ZrO2 (polar orthorhombic, Pca2_1) co-doped with Al on 3.12% and Gd on 3.12% of cation sites, with charge-compensating vacancies on 1.56% of the O sublattice, stress-free, one quasi-random Zr30AlGdO63 cell, single domain, axis 1 the long one and 3 along the polarization as counted from fluorite by DFT-LDA (remark: not checked against measurements) → C11 359 GPa, C22 380 GPa, C33 370 GPa, C23 131 GPa, C13 119 GPa, C12 150 GPa
Zr-doped wurtzite Al0.75Sc0.25N with Zr on 6.25% of cation sites and charge-compensating vacancies on 2.08% of cation sites, (0001) film at +2% biaxial strain, one quasi-random Al32Sc12Zr3N48 cell, single domain by r²SCAN+rVV10 (remark: not checked against measurements) → C11 285 GPa, C12 138 GPa, C13 125 GPa, C33 176 GPa, C44 118 GPa
wurtzite AlN with 12.5% Mg and 12.5% Hf on the cation sublattice, stress-free, one quasi-random Al36Mg6Hf6N48 cell, single domain by r²SCAN+rVV10 (remark: not checked against measurements) → C11 335 GPa, C12 144 GPa, C13 122 GPa, C33 246 GPa, C44 107 GPa
wurtzite AlN with 12.5% Be and 12.5% Si on the cation sublattice, stress-free, one quasi-random Al36Be6Si6N48 cell, single domain by GGA-PBEsol (remark: not checked against measurements) → C11 383 GPa, C12 132 GPa, C13 105 GPa, C33 351 GPa, C44 113 GPa
wurtzite GaN doped with Be on 12.5% of cation sites and charge-compensated by vacancies on 4.17% of the N sites, stress-free, one quasi-random Ga42Be6N46 cell, single domain by HSE (remark: not checked against measurements) → C11 336 GPa, C12 124 GPa, C13 92 GPa, C33 368 GPa, C44 91 GPa
wurtzite Ga0.75Sc0.25N containing 16.7 at.% gadolinium relative to total cations, stress-free, one quasi-random Ga28Sc12Gd8N48 cell, single domain by GGA-PBEsol (remark: not checked against measurements) → C11 230 GPa, C12 130 GPa, C13 116 GPa, C33 183 GPa, C44 65 GPa
wurtzite GaN with 25% Mg and 25% Si on the cation sublattice, stress-free, one quasi-random Ga24Mg12Si12N48 cell, single domain by GGA-PBEsol (remark: not checked against measurements) → C11 313 GPa, C12 121 GPa, C13 96 GPa, C33 326 GPa, C44 89 GPa
wurtzite AlN with 25% Mg and 12.5% Ta on the cation sublattice, (0001) film at +2% biaxial strain, one quasi-random Al30Mg12Ta6N48 cell, single domain by DFT-LDA (remark: not checked against measurements) → C11 283 GPa, C12 121 GPa, C13 121 GPa, C33 146 GPa, C44 103 GPa
polar orthorhombic (Pca21) HfO2 with Gd on 12.5% of the cation sites, Ti on 6.25% of the cation sites and compensating vacancies on 3.12% of the O sites, stress-free, one quasi-random Hf26Gd4Ti2O62 cell, single domain, axis 1 the long one and 3 along the polarization as counted from fluorite by HSE (remark: not checked against measurements; the polar phase is strongly distorted) → C11 351 GPa, C22 392 GPa, C33 396 GPa, C23 128 GPa, C13 105 GPa, C12 137 GPa
wurtzite AlN in which Si replaces 2.08% of the cations and C replaces 2.08% of the anions, stress-free, one quasi-random Al47SiCN47 cell, single domain by GGA-PBEsol (remark: not checked against measurements) → C11 379 GPa, C12 136 GPa, C13 106 GPa, C33 354 GPa, C44 111 GPa
wurtzite AlN with 8.33% Mg and 8.33% Ti on the cation sublattice, (0001) film at 0% biaxial strain, one quasi-random Al40Mg4Ti4N48 cell, single domain by GGA-PBEsol (remark: not checked against measurements) → C11 342 GPa, C12 138 GPa, C13 115 GPa, C33 285 GPa, C44 102 GPa
wurtzite GaN with 12.5% Mg and 12.5% Ge on the cation sublattice, stress-free, one quasi-random Ga36Mg6Ge6N48 cell, single domain by HSE (remark: not checked against measurements) → C11 340 GPa, C12 126 GPa, C13 94 GPa, C33 358 GPa, C44 94 GPa